Simulation summary

formula  case  method  remark  thermodynamically stable charge state for E_F at the Si0.75Ge0.25 valence band maximum [e]  lowest-energy charge state with the Fermi level at the Si0.75Ge0.25 CBM [e]
V_Ge near the SiO2/Si0.75Ge0.25(110) interface with Si0.75Ge0.25 coherently strained to Si  4.6 Å from the interface 2 plane, in Si0.75Ge0.25, coordinated to 4 Si  TASK  one site in one model; shallow levels aren't counted; the defect moves or rebonds away from this site  1  -2